Simulation summary

1. Ru(10-10) slab, initially bare, with F surface coverage of 17.4 atoms per square nanometre, lateral cell area of 0.92 nm²: r²SCAN+rVV10 (remark: a rebuilt layer, which a real surface needn't reach; from a provisional projection; its electronic state is in doubt; r2SCAN+rVV10's magnetism here may be an artefact) mean ICOHP of the intact back bonds to Ru before the modification (surface Ru bonded to 1 F of the added atoms) -1.57 eV, mean ICOHP of the intact back bonds to Ru after the modification (surface Ru bonded to 1 F of the added atoms) -1.54 eV